MnAlO₃ (space group P-1) by r2SCAN+U => formation energy -2.7 eV per atom
LaNi₄In (space group Cmmm) by r2SCAN => formation energy -0.3 eV per atom
CuMgO₂ (space group I4₁/amd) by r2SCAN => formation energy -1.8 eV per atom
Sr7EuIr2O12 (space group R32) by r2SCAN => formation energy -2.5 eV per atom
SrAgAs (space group I4₁md) by r2SCAN+rVV10 => formation energy -0.8 eV per atom
La₂Sc₂Ga₂O (space group I4/mmm) by r2SCAN => formation energy -1.4 eV per atom
Zr2AuIn (space group P4/mmm) by r2SCAN => formation energy -0.5 eV per atom
Sr₂Rh₁₂Ge₇ (space group P-6) by r2SCAN => formation energy -0.6 eV per atom